First-principles data

WC predicts that Pb3S2Se (space group I4/mmm) ((001) in-plane biaxial strain of +2.4%, no out-of-plane cell relaxation) has a calculated smallest direct gap of 0.460 eV.

GGA-PBEsol gives cubic Cl3CsGe a calculated smallest direct gap of 0.536 eV.

HSE06@PBE gives CsF2K (space group P4/mmm) a calculated smallest direct gap of 7.229 eV.

GGA-PBE predicts that Al2As2InP (space group Imm2) has a calculated smallest direct gap of 1.119 eV.